AlGa5N5P (space group No. 8) was studied in PBEsol, where its DOS within ~0.4 eV of E_F equals 0.028 states/eV per atom.

γ-Nb5Si3 was studied in HISS, where its DOS within ~0.4 eV of E_F equals 0.460 states/eV per atom.

Heusler AlCu2Ti was studied in LDA, where its DOS within ~0.4 eV of E_F equals 0.459 states/eV per atom.

Within LDA, V2Mo2STe7 (space group No. 156) is found to have a DOS within ~0.4 eV of E_F of 0.434 states/eV per atom, an electron spin polarization in an energy window around E_F of -10.69 % and a maximum site-projected spin moment of 1.162 μB.

Within vdW-DF-cx, substitutional Na on the Ca site (next to 3 Ag, 6 P and 3 Zn) in Zn2Ag2Ca3P4 (space group No. 164) (1/9 substitution) is found to have a DOS within ~0.4 eV of E_F of 0.085 states/eV per atom.

Within r2SCAN-L, VNb4N5 (space group No. 187) is found to have a DOS within ~0.4 eV of E_F of 0.166 states/eV per atom.

Within HSE06, MnCeSi (space group No. 129) is found to have a DOS within ~0.4 eV of E_F of 0.754 states/eV per atom.

Within PBEsol, a neutral Y vacancy in Y2Fe3Al (space group R-3m) (24-atom cell) is found to have a DOS within ~0.4 eV of E_F of 0.960 states/eV per atom, an electron spin polarization in an energy window around E_F of -30.21 % and a maximum site-projected spin moment of 1.830 μB.